Calculated properties

r²SCAN+U+rVV10 gives monoclinic CoC$_4$O$_4$·4H$_2$O in C2/c a total magnetic moment per atom of 0.00 μB/atom.
DFT-HSE06 gives Yb2Mn2O7 in Fd-3m a computed E$_g$^dir of 2.72 eV.